Task: estimate the r2SCAN result for AuLa2LiO2Te2 (P-4m2, #115).
Answer: hole mass (harmonic mean over directions) 0.435 m_e

Q: What does PBEsol give for CaS2 (I4/mcm, #140)?
A: The hole mass (harmonic mean over directions) is 0.431 m_e, the shear modulus (Hill average) is 38.49 GPa, the Young's modulus (Hill average) is 95.56 GPa, the elastic constant C11 is 106.1 GPa and the elastic constant C12 is 68.11 GPa.

Q: What does r2SCAN give for Sc2O2S (P-3m1, #164)?
A: The hole mass (harmonic mean over directions) is 0.726 m_e.

Task: estimate the AM05 result for NaLi2P (Fm-3m).
Answer: hole mass (harmonic mean over directions) 0.361 m_e

Task: estimate the PBEsol result for TiGeO4 (I-4m2) (+1.2% biaxial strain in the (001) plane).
Answer: hole mass (harmonic mean over directions) 1.700 m_e, energy relative to the unstrained cell 2.632 meV/atom and mean in-plane stress, positive in tension 3.372 GPa

Q: What does r2SCAN give for Bi2Ba3O8 (R-3m, #166)?
A: The hole mass (harmonic mean over directions) is 0.852 m_e.

Task: estimate the r2SCAN result for Cd3PbSe2Te2 (Cm, #8).
Answer: hole mass (harmonic mean over directions) 0.620 m_e, shear modulus (Hill average) 8.21 GPa, Young's modulus (Hill average) 22.58 GPa, Poisson's ratio (Hill average) 0.374, longitudinal speed of sound in a polycrystal 2.611 km/s and transverse speed of sound in a polycrystal 1.171 km/s

Q: What does r2SCAN+D3(BJ) give for TiZrHfS6 (R3, #146)?
A: The hole mass (harmonic mean over directions) is 0.695 m_e.

Q: What does LDA give for AlHg2CuTe4 (I-42m, #121)?
A: The hole mass (harmonic mean over directions) is 0.077 m_e, the shear modulus (Hill average) is 19.14 GPa, the Young's modulus (Hill average) is 52.01 GPa, the elastic constant C11 is 78.75 GPa and the elastic constant C12 is 53.65 GPa.

Q: What does mBEEF give for RbMgTlF4 (I4mm)?
A: The hole mass (harmonic mean over directions) is 1.283 m_e.

Task: estimate the PBEsol result for GaNbF6 (P312, #149).
Answer: hole mass (harmonic mean over directions) 1.384 m_e, shear modulus (Hill average) 2.61 GPa, Young's modulus (Hill average) 7.17 GPa, elastic constant C11 9.86 GPa and elastic constant C12 7.13 GPa

Task: estimate the GLLB-SC result for ZnHgCd2Se4 (Pmm2, #25).
Answer: hole mass (harmonic mean over directions) 0.176 m_e

Task: estimate the r2SCAN result for CoMnHfGe (F-43m, #216).
Answer: hole mass (harmonic mean over directions) 0.368 m_e

Task: estimate the PBEsol result for K2FrI2Br (Cm, #8) (remark: doubtful).
Answer: hole mass (harmonic mean over directions) 1.451 m_e

Q: What does BEEF-vdW give for Bi4GaIn3S4 (P1, #1)?
A: The hole mass (harmonic mean over directions) is 0.230 m_e and the energy of mixing from InBiS and GaBiS in the C2/m structure is 0.884 meV/atom.

Task: estimate the LDA result for PdRb2OSe (Imm2, #44).
Answer: hole mass (harmonic mean over directions) 1.248 m_e